{"formula": "β-Ga₂O₃", "sg": "C2/m", "case": "Be–vacancy defect pair (Be_{Ga}–V_{Ga}), charge -1, spin 1/2, on the Ga site with 4 O at a mean 1.84 Å and the Ga site with 6 O at a mean 2.00 Å, about C1 symmetry, nucleus: Ga with 4 O at 1.81 to 1.85 Å, 4.07 Å from the atom with the most spin", "xc": "r²SCAN on HSE06 geometries", "remark": "this charge is never the stable one; the ground state is unsure", "quadrupole coupling eQVzz/h of ⁶⁹Ga [MHz]": -19.9, "net spin on the atom (in its Voronoi cell) [electrons]": 0.001}
{"formula": "wurtzite GaN", "sg": "P63mc", "case": "Mn on Ga's site next to interstitial Be, charge +1, spin 5/2, about Cs symmetry, nucleus: Ga with 4 N at 1.88 to 2.03 Å and 1 Be at 2.27 Å, 3.6 Å from the atom with the most spin, mean of 2 alike", "xc": "DD-PBE0 on HSE06 geometries", "quadrupole coupling eQVzz/h of ⁶⁹Ga [MHz]": 38.1, "net spin on the atom (in its Voronoi cell) [electrons]": 0.007}